DFT results

methylated silica glass (SiCOH) with three Si atoms for every two methyl groups (simulation cell Si₂₇C₁₈O₄₅H₅₄), reaction Si-CH3 + HF → Si-F + CH4 of one molecule with one Si-CH3 bond, at one 1.83 Å bond picked as typical, with the attacked Si bonded to 3 O and 1 C, and the leaving C to 3 H and 1 Si at angles of 108°, 111° and 113° to the bond | transition-state theory on r²SCAN+rVV10 (remark: not checked against measurements; the glass is a bond-switching model; no tunnelling or back reaction) | log10 of the prefactor in s⁻¹ (including the zero-point term, 25 °C): 13.6 | log10 of the rate constant in s⁻¹ (once the molecule is beside the bond, 400 °C): -1.1 | log10 of the rate per bond in s⁻¹ (in equilibrium with the gas at 1 bar, 400 °C): -4.7 | log10 of the prefactor in s⁻¹ (including the zero-point term, 400 °C): 12.6 | log10 of the rate constant in s⁻¹ (once the molecule is beside the bond, 900 °C): 4.4 | log10 of the rate per bond in s⁻¹ (in equilibrium with the gas at 1 bar, 900 °C): -0.3
prereaction complex for the ligand exchange PtCl₂(CO)₂(g) + SiH₃N(CH₃)₂(g) → Pt(N(CH₃)₂)Cl(CO)₂(g) + SiH₃Cl(g), singlet | ωB97X-D3(BJ) | entropy at 298 K and 1 bar relative to the separated reactants: -164.2 J/(mol K) | total Hirshfeld charge on the first reactant's atoms: 0.04 e
one He atom on free-standing monolayer 1H-WS2 with two S vacancies, one in each face and as close as they can be, at the transition state for passing through | r²SCAN+rVV10 (remark: bonds of the sheet break open) | harmonic wavenumber of the guest with the sheet held still (highest mode): 951 cm-1 | harmonic wavenumber of the guest with the sheet held still (2nd highest mode): 689 cm-1
bimolecular gas-phase insertion step SiCl₂ + ScCl₃ → Sc(SiCl₃)Cl₂ | ωB97M-V//ωB97X-D3(BJ) (remark: this method missed its lab check on transition metals' reaction enthalpies) | reaction enthalpy at 298 K: -78.0 kJ/mol | Gibbs energy of reaction at 100 °C and 1 bar: -17.0 kJ/mol | Gibbs energy of reaction at 200 °C and 1 bar: 0.2 kJ/mol | Gibbs energy of reaction at 300 °C and 1 bar: 17.3 kJ/mol | Gibbs energy of reaction at 400 °C and 1 bar: 34.3 kJ/mol